First-principles data

When Y2Pd4Al3 (space group Cmce) is calculated with r2SCAN meta-GGA, the ħω_p is 3.28 eV, the v_F,rms is 3.86 ×10⁵ m/s, the figure of merit ρ_0λ is 19.4 ×10⁻¹⁶ Ω m², the minimum unscreened plasma frequency is 3.16 eV, the highest plasma frequency ω_p in any direction is 3.37 eV and the ρλ along the most favorable axis is 18.4 ×10⁻¹⁶ Ω m².

When orthorhombic Ag5Se (space group Cmmm) is calculated with r2SCAN meta-GGA, the ħω_p is 4.85 eV, the v_F,rms is 9.09 ×10⁵ m/s, the figure of merit ρ_0λ is 20.3 ×10⁻¹⁶ Ω m², the minimum unscreened plasma frequency is 4.27 eV, the highest plasma frequency ω_p in any direction is 5.36 eV and the ρλ along the most favorable axis is 17.2 ×10⁻¹⁶ Ω m².

When trigonal PdPt2Ga6 (space group P-3m1) is calculated with r2SCAN meta-GGA, the ħω_p is 7.76 eV, the v_F,rms is 10.6 ×10⁵ m/s, the figure of merit ρ_0λ is 8.96 ×10⁻¹⁶ Ω m², the minimum unscreened plasma frequency is 7.43 eV, the highest plasma frequency ω_p in any direction is 7.92 eV and the ρλ along the most favorable axis is 8.67 ×10⁻¹⁶ Ω m².

When orthorhombic La11Pd4Al9 (space group Cmmm) is calculated with r2SCAN meta-GGA, the ħω_p is 2.45 eV, the v_F,rms is 3.29 ×10⁵ m/s, the figure of merit ρ_0λ is 29.5 ×10⁻¹⁶ Ω m², the minimum unscreened plasma frequency is 1.40 eV, the highest plasma frequency ω_p in any direction is 3.60 eV and the ρλ along the most favorable axis is 14.6 ×10⁻¹⁶ Ω m².

When hexagonal Y3Mg3CuAuGa (space group P-6) is calculated with r2SCAN meta-GGA, the ħω_p is 3.38 eV, the v_F,rms is 4.06 ×10⁵ m/s, the figure of merit ρ_0λ is 19.5 ×10⁻¹⁶ Ω m², the minimum unscreened plasma frequency is 1.98 eV, the highest plasma frequency ω_p in any direction is 5.15 eV and the ρλ along the most favorable axis is 8.19 ×10⁻¹⁶ Ω m².

We ran r2SCAN meta-GGA on tetragonal MgMnPd14 (space group P4/mmm) and found that its ħω_p is 4.80 eV, its v_F,rms is 3.64 ×10⁵ m/s, its figure of merit ρ_0λ is 9.61 ×10⁻¹⁶ Ω m², its minimum unscreened plasma frequency is 4.24 eV, its highest plasma frequency ω_p in any direction is 5.06 eV and its ρλ along the most favorable axis is 8.84 ×10⁻¹⁶ Ω m².

When orthorhombic LaY2PdPt2Sn3 (space group Amm2) is calculated with r2SCAN meta-GGA, the ħω_p is 2.87 eV, the v_F,rms is 4.78 ×10⁵ m/s, the figure of merit ρ_0λ is 29.2 ×10⁻¹⁶ Ω m², the minimum unscreened plasma frequency is 2.33 eV, the highest plasma frequency ω_p in any direction is 3.54 eV and the ρλ along the most favorable axis is 18.5 ×10⁻¹⁶ Ω m².

When monoclinic Ca5Ga4 (space group C2/m) is calculated with r2SCAN meta-GGA, the ħω_p is 2.47 eV, the v_F,rms is 3.29 ×10⁵ m/s, the figure of merit ρ_0λ is 29.0 ×10⁻¹⁶ Ω m², the minimum unscreened plasma frequency is 1.92 eV, the highest plasma frequency ω_p in any direction is 3.16 eV and the ρλ along the most favorable axis is 18.3 ×10⁻¹⁶ Ω m².

When tetragonal NbPd9Al2 (space group P4/mmm) is calculated with r2SCAN meta-GGA, the ħω_p is 3.02 eV, the v_F,rms is 3.71 ×10⁵ m/s, the figure of merit ρ_0λ is 23.4 ×10⁻¹⁶ Ω m², the minimum unscreened plasma frequency is 2.45 eV, the highest plasma frequency ω_p in any direction is 3.27 eV and the ρλ along the most favorable axis is 21.3 ×10⁻¹⁶ Ω m².

We ran r2SCAN meta-GGA on orthorhombic HfVAs (space group Pnma) and found that its ħω_p is 1.84 eV, its v_F,rms is 2.38 ×10⁵ m/s, its figure of merit ρ_0λ is 36.7 ×10⁻¹⁶ Ω m², its minimum unscreened plasma frequency is 1.69 eV, its highest plasma frequency ω_p in any direction is 1.95 eV and its ρλ along the most favorable axis is 33.1 ×10⁻¹⁶ Ω m².

When orthorhombic Sr3Ga2Si2 (space group Immm) is calculated with r2SCAN meta-GGA, the ħω_p is 2.48 eV, the v_F,rms is 4.77 ×10⁵ m/s, the figure of merit ρ_0λ is 40.0 ×10⁻¹⁶ Ω m², the minimum unscreened plasma frequency is 1.00 eV, the highest plasma frequency ω_p in any direction is 3.22 eV and the ρλ along the most favorable axis is 23.2 ×10⁻¹⁶ Ω m².

When cubic PdCuAuIn (space group F-43m) is calculated with r2SCAN meta-GGA, the ħω_p is 8.56 eV, the v_F,rms is 12.2 ×10⁵ m/s and the figure of merit ρ_0λ is 8.17 ×10⁻¹⁶ Ω m².

We ran r2SCAN meta-GGA on Ba4ScNb3O12 (space group Im-3m) and found that its ħω_p is 3.05 eV, its v_F,rms is 4.31 ×10⁵ m/s, its figure of merit ρ_0λ is 23.0 ×10⁻¹⁶ Ω m² and its transport spin polarization P_t is 15 %.

When BaYCu2O5 (space group P4/mmm) is calculated with r2SCAN meta-GGA, the ħω_p is 0.35 eV, the v_F,rms is 1.41 ×10⁵ m/s, the figure of merit ρ_0λ is 624 ×10⁻¹⁶ Ω m², the minimum unscreened plasma frequency is 0.09 eV, the highest plasma frequency ω_p in any direction is 0.42 eV and the ρλ along the most favorable axis is 429 ×10⁻¹⁶ Ω m².

We ran r2SCAN meta-GGA on tetragonal Mg2Zr (space group I4/mmm) and found that its ħω_p is 3.45 eV, its v_F,rms is 5.44 ×10⁵ m/s, its figure of merit ρ_0λ is 24.4 ×10⁻¹⁶ Ω m², its minimum unscreened plasma frequency is 1.51 eV, its highest plasma frequency ω_p in any direction is 4.09 eV and its ρλ along the most favorable axis is 17.6 ×10⁻¹⁶ Ω m².

When orthorhombic YAuSi (space group Pmmm) is calculated with r2SCAN meta-GGA, the ħω_p is 4.32 eV, the v_F,rms is 6.29 ×10⁵ m/s, the figure of merit ρ_0λ is 17.6 ×10⁻¹⁶ Ω m², the minimum unscreened plasma frequency is 3.60 eV, the highest plasma frequency ω_p in any direction is 5.33 eV and the ρλ along the most favorable axis is 10.5 ×10⁻¹⁶ Ω m².

When orthorhombic CeAu4Si2 (space group Cmmm) is calculated with r2SCAN meta-GGA, the ħω_p is 5.04 eV, the v_F,rms is 7.50 ×10⁵ m/s, the figure of merit ρ_0λ is 15.4 ×10⁻¹⁶ Ω m², the minimum unscreened plasma frequency is 4.56 eV, the highest plasma frequency ω_p in any direction is 5.29 eV and the ρλ along the most favorable axis is 14.3 ×10⁻¹⁶ Ω m².

We ran r2SCAN+rVV10 on triclinic TlAg2SnCl8 (space group P-1) and found that its ħω_p is 1.67 eV, its v_F,rms is 3.77 ×10⁵ m/s, its figure of merit ρ_0λ is 67.9 ×10⁻¹⁶ Ω m², its minimum unscreened plasma frequency is 0.37 eV, its highest plasma frequency ω_p in any direction is 2.79 eV and its ρλ along the most favorable axis is 24.1 ×10⁻¹⁶ Ω m².

When Pd9PtAl2 (space group P4/mmm) is calculated with r2SCAN meta-GGA, the ħω_p is 3.80 eV, the v_F,rms is 3.24 ×10⁵ m/s, the figure of merit ρ_0λ is 13.0 ×10⁻¹⁶ Ω m², the minimum unscreened plasma frequency is 3.39 eV, the highest plasma frequency ω_p in any direction is 3.98 eV and the ρλ along the most favorable axis is 11.7 ×10⁻¹⁶ Ω m².

We ran r2SCAN meta-GGA on hexagonal Lu5Sn3 (space group P6_3/mcm) and found that its ħω_p is 1.96 eV, its v_F,rms is 2.69 ×10⁵ m/s, its figure of merit ρ_0λ is 39.1 ×10⁻¹⁶ Ω m², its minimum unscreened plasma frequency is 1.89 eV, its highest plasma frequency ω_p in any direction is 2.09 eV and its ρλ along the most favorable axis is 31.9 ×10⁻¹⁶ Ω m².

When hexagonal Y4GaN3 (space group P6_3/mmc) is calculated with r2SCAN meta-GGA, the ħω_p is 3.47 eV, the v_F,rms is 5.92 ×10⁵ m/s, the figure of merit ρ_0λ is 24.5 ×10⁻¹⁶ Ω m², the minimum unscreened plasma frequency is 0.97 eV, the highest plasma frequency ω_p in any direction is 4.20 eV and the ρλ along the most favorable axis is 16.8 ×10⁻¹⁶ Ω m².

We ran r2SCAN meta-GGA on hexagonal Sc4MgC2Te (space group P-6m2) and found that its ħω_p is 2.58 eV, its v_F,rms is 3.91 ×10⁵ m/s, its figure of merit ρ_0λ is 34.0 ×10⁻¹⁶ Ω m², its minimum unscreened plasma frequency is 0.41 eV, its highest plasma frequency ω_p in any direction is 3.15 eV and its ρλ along the most favorable axis is 23.1 ×10⁻¹⁶ Ω m².

When MgNi10P3 (space group Fm-3m) is calculated with r2SCAN meta-GGA, the ħω_p is 2.35 eV, the v_F,rms is 2.08 ×10⁵ m/s and the figure of merit ρ_0λ is 20.6 ×10⁻¹⁶ Ω m².

When TiVPtZn (space group F-43m) is calculated with r2SCAN meta-GGA, the ħω_p is 0.37 eV, the v_F,rms is 1.96 ×10⁵ m/s, the figure of merit ρ_0λ is 785 ×10⁻¹⁶ Ω m² and the transport spin polarization P_t is 100 %.

When tetragonal TiRu4Sn3 (space group I4/mmm) is calculated with r2SCAN meta-GGA, the ħω_p is 2.51 eV, the v_F,rms is 6.00 ×10⁵ m/s, the figure of merit ρ_0λ is 50.9 ×10⁻¹⁶ Ω m², the minimum unscreened plasma frequency is 1.88 eV, the highest plasma frequency ω_p in any direction is 2.77 eV and the ρλ along the most favorable axis is 43.5 ×10⁻¹⁶ Ω m².

We ran r2SCAN meta-GGA on cubic TaMn4Ru (space group F-43m) and found that its ħω_p is 1.99 eV, its v_F,rms is 1.87 ×10⁵ m/s, its figure of merit ρ_0λ is 25.3 ×10⁻¹⁶ Ω m² and its transport spin polarization P_t is -5 %.

When triclinic Ag13Sb2 (space group P-1) is calculated with r2SCAN meta-GGA, the ħω_p is 4.87 eV, the v_F,rms is 7.86 ×10⁵ m/s, the figure of merit ρ_0λ is 17.4 ×10⁻¹⁶ Ω m², the minimum unscreened plasma frequency is 4.22 eV, the highest plasma frequency ω_p in any direction is 5.32 eV and the ρλ along the most favorable axis is 14.6 ×10⁻¹⁶ Ω m².

When hexagonal Mg2CoGe (space group P6_3/mmc) is calculated with r2SCAN meta-GGA, the ħω_p is 4.21 eV, the v_F,rms is 6.46 ×10⁵ m/s, the figure of merit ρ_0λ is 18.5 ×10⁻¹⁶ Ω m², the minimum unscreened plasma frequency is 0.75 eV, the highest plasma frequency ω_p in any direction is 5.13 eV and the ρλ along the most favorable axis is 12.5 ×10⁻¹⁶ Ω m².

We ran r2SCAN meta-GGA on orthorhombic Sr3Pd6As4P2 (space group Immm) and found that its ħω_p is 3.86 eV, its v_F,rms is 5.53 ×10⁵ m/s, its figure of merit ρ_0λ is 19.1 ×10⁻¹⁶ Ω m², its minimum unscreened plasma frequency is 2.32 eV, its highest plasma frequency ω_p in any direction is 4.88 eV and its ρλ along the most favorable axis is 12.9 ×10⁻¹⁶ Ω m².

We ran r2SCAN meta-GGA on tetragonal Rh2PtZn3 (space group P4/mmm) and found that its ħω_p is 5.97 eV, its v_F,rms is 7.49 ×10⁵ m/s, its figure of merit ρ_0λ is 10.9 ×10⁻¹⁶ Ω m², its minimum unscreened plasma frequency is 5.20 eV, its highest plasma frequency ω_p in any direction is 6.32 eV and its ρλ along the most favorable axis is 9.71 ×10⁻¹⁶ Ω m².

We ran r2SCAN+rVV10 on Ba4Pd2Bi5 (space group P2/m) and found that its ħω_p is 2.79 eV, its v_F,rms is 5.04 ×10⁵ m/s, its figure of merit ρ_0λ is 35.6 ×10⁻¹⁶ Ω m², its minimum unscreened plasma frequency is 1.85 eV, its highest plasma frequency ω_p in any direction is 3.46 eV and its ρλ along the most favorable axis is 24.7 ×10⁻¹⁶ Ω m².

We ran r2SCAN meta-GGA on monoclinic Y4Ta2Ge3C3 (space group C2/c) and found that its ħω_p is 2.52 eV, its v_F,rms is 3.67 ×10⁵ m/s, its figure of merit ρ_0λ is 29.7 ×10⁻¹⁶ Ω m², its minimum unscreened plasma frequency is 1.33 eV, its highest plasma frequency ω_p in any direction is 3.15 eV and its ρλ along the most favorable axis is 19.5 ×10⁻¹⁶ Ω m².